Calculated properties

Calculations on a C atom (bonded to H, 2 C and N; one of 2 alike) of intact adsorbed SiH3(NiPr2) on surface of dried amorphous SiO2, with exposed Si atoms under strain and 1.4 free OH per square nanometre (surface concentration Γ = 0.69 nm⁻²) with PBEsol ΔSCF on r2SCAN+rVV10 geometries (remark: its lab check passed, but had no case like this; one small patch, and a learned potential made the glass; the surface is metastable, as it has a lower form; at best metastable, as a reacted form is lower) yield a C 1s BE (vs. E_vac of the adsorbate-free surface, one-point calibration to experiment) of 291.88 eV.